* (101)-oriented alpha-cristobalite SiO2 with 4.9 Q3 Si-OH surface sites per nm², band of the antisymmetric deformation of CH3 bonded to Al (8 modes per cell) at the reacting site after the step O-SiMe3* + Al2Me6 → O-Al2Me5* + SiMe4 (earlier: SiMe3(NMe2) binds at O-H and loses NMe2 as HNMe2), slab model with a cell area of 1.6 nm²: r²SCAN+rVV10 (remark: not checked against measurements; the product may have lower forms) integrated IR absorption intensity per cell, polarised along the surface normal 7.0 km/mol